Calculated properties

* gaseous FeI3, name: iron triiodide: ωB97M-V//ωB97X-D3(BJ) proportion of I 5p character in the vertically ionised molecular orbital 100 %, r.m.s. radius of the orbital that loses an electron on vertical ionisation 2.8 Å
* O⁻ production by DEA to gas-phase AsOI with AsI as the neutral fragment: CCSD(T)//ωB97X-D3(BJ) (remark: not checked against measurements) thermochemical threshold E_th(0 K) 3.63 eV
* MoCl5 adsorbed on Mo(110) precovered with 23.2 B per nm², 1.12 nm² cell: optB88-vdW//rev-vdW-DF2 (remark: the same calculation in rev-vdW-DF2 missed its lab check on clean surfaces; an adsorbed state may be short-lived; it may split as it lands; it binds differently on the clean surface) change in adsorbate binding energy from the clean surface (positive = weakened, negative = strengthened) 4.78 eV
* SiMe3(NMe2) adsorbed on bare InP(110), associative (non-dissociative) adsorption at 0.68 nm⁻²: RPBE-D3//r2SCAN+rVV10 (remark: the same calculation in r2SCAN+rVV10 missed its lab check) energy of adsorption, negative when adsorption is favorable -0.91 eV
* amorphous-phase HfO2, θ(F) = 6.7 nm⁻², reaction Hf(hfac)2* + 2 F* → Hf vacancy + HfF2(hfac)2(g) at a top Hf atom (originally bonded to 5 F and 1 O), surface unit cell of 1.19 nm²: r2SCAN+rVV10 (remark: not checked against measurements; crowded by its periodic images; one patch of a glass that a learned potential made; the surface is metastable, as it has a lower form) E_des of the etch product 4.55 eV
* InGaZnO4 (amorphous, low density, 4.75 g/cm³), In atom (neighbours O at 2.06, 2.09, 2.18, 2.20 and 2.23 Å; nearest metal Zn at 2.95 Å; 6.76 Å from the defect) at an O vacancy holding one H (charge 0; as H on metal; the missing O was bonded to 1 In, 1 Ga and 1 Zn; nearest metals In at 1.7 Å, Zn at 2.2 Å, Zn at 3.2 Å, In at 3.4 Å and Ga at 3.4 Å): HSE06 on r2SCAN geometries (remark: not checked against measurements; a learned potential made the glass; this method's Ga and In couplings were 30 to 70% too small in two measured radicals; the isotropic part lacks core polarization; this form is never the stable one in HSE06) ¹¹⁵In isotropic hyperfine coupling constant 20.6 MHz, A_min(¹¹⁵In) (hyperfine principal value of smallest magnitude) 20.4 MHz, principal value of A(¹¹⁵In) with the second-largest magnitude 20.5 MHz, ¹¹⁵In A-tensor principal value (largest by absolute value) 20.9 MHz
* WClBr2⁺ formation from gas-phase WClBr3 (e⁻ + WClBr3 → WClBr2⁺ + Br + 2e⁻): CCSD(T)//ωB97X-D3(BJ) (remark: not checked against measurements; a ground state's spin is unsure) thermochemical threshold E_th(0 K) 11.23 eV
* hydroxylated monoclinic ZrO2(-111), with 4.5 bridging OH per nm², carrying the product of O-H* + MoO2Cl2 → O-MoO2Cl* + HCl, H2 adsorbed, 1.33 nm² cell, gas at 10 Pa: transition-state theory on ωB97M-V//r2SCAN+rVV10 (remark: not checked against measurements; the precursor's own reaction is doubtful) log10 θ_eq of the intact molecule at 250 °C, neglecting reactions -7.7
* gas-phase reaction HfCpCl3 + Si(NH2)4 → Hf(NHSi(NH2)3)Cl3 + CpH, second reactant: a molecular model of an amino group; surface modeled: silicon nitride: ωB97X-D3(BJ) distance between the newly bonded H and C atoms in the second product 1.11 Å, Mayer bond order of the new H-C bond in the second product 0.92
* SiO2 (amorphous, dried, strained and exposed Si, free OH: 1.4/nm²), F atom (bonded to Si of the surface; F-surface Si 1.58 Å) of reacted NF3 (split into FNO (with O from the slab, with no bond to the surface) and 2 × F (on Si)), areal coverage of 0.69 per square nanometer: HSE06 ΔSCF on r2SCAN+rVV10 geometries (remark: its lab check passed, but had no case like this; one small patch, and a learned potential made the glass; the surface is metastable, as it has a lower form; other products may be lower) F 1s core-electron binding energy (CEBE) from the adsorbate-free substrate's vacuum level on a scale anchored to one measured line 692.52 eV
* a bilayer of WSSe (Se-W-S from the bottom) on WSSe (S-W-Se from the bottom) sliding from AbA BcB to AbA CaC stacking, sites lettered from the bottom, anions in capitals: optB86b-vdW (remark: not checked against measurements) unit-cell parameter frozen at the single-layer value 3.232 Å, shift in the vacuum electrostatic potential step, Δ(V_above − V_below) 75.0 mV, switchable 2D polarisation (half the magnitude of the change in vertical dipole per unit area) 0.332 pC/m, C11 component of the monolayer's 2D stiffness tensor 138.3 N/m, C12 component of the monolayer's 2D stiffness tensor 26.7 N/m
* gaseous GaMe(OH2), name: aqua(methyl)gallium: binary-encounter-Bethe (BEB) theory on Hartree-Fock orbitals with an ωB97M-V threshold (remark: not checked against measurements) electron-impact ionization rate constant (Maxwellian EEDF, T_e = 2 eV) 9.3e-16 m³/s, electron-impact ionization rate constant (Maxwellian EEDF, T_e = 3 eV) 4.5e-15 m³/s, electron-impact ionization rate constant (Maxwellian EEDF, T_e = 5 eV) 2e-14 m³/s, electron-impact ionization rate constant (Maxwellian EEDF, T_e = 10 eV) 7.7e-14 m³/s